{"compound": "ErSF (001) surface", "space_group": "P4/nmm, #129", "method": "DFT-r2SCAN", "surface formation energy [J/m²]": 0.52}
{"compound": "SrPd2Bi2 intermetallic", "space_group": "P2_1/m, #11", "system": "(103) surface", "method": "r²SCAN+rVV10", "work function Φ [eV]": 3.89}
{"compound": "Mg3Mo2O9 (magnesium molybdenum oxide)", "space_group": "P2_1/m, #11", "method": "DFT-r2SCAN", "atomic volume [Å^3/atom]": 14.8}
{"compound": "NdRhCl (neodymium rhodium chloride)", "space_group": "R-3m, #166", "method": "vdW-DF3-opt2", "atomic volume [Å^3/atom]": 24.9}